Simulation summary

Compound & Space group & System & Theory & Result \\
\hline
titanium orthosilicate & #65 & using the SnSiO$_{4}$ cell parameters & HSE06 hybrid DFT & calculated band gap 2.47 eV \\
WMo3S4Se4 & Pm & -1% biaxial strain in the (001) plane & PBE+D3(BJ) & lattice constant a 5.502 Å; lattice constant b 3.181 Å; lattice constant c 12.55 Å; density 6.926 g/cm³; mean distance to the nearest neighbour 2.436 Å; shortest distance from Se to its first shell of neighbours 2.516 Å \\